| formula | case | method | remark | smallest ∠(C–Si–O) [deg] | largest carbon–silicon–oxygen bond angle [deg] | bond angle ∠(O–Si–O) [deg] |
|---|---|---|---|---|---|---|
| gaseous SiMe3(OAc)⁻ | doublet, anion of: (acetato)trimethylsilane | ωB97X-D3(BJ) | the ion is at best metastable | 90 | 164 | 71 |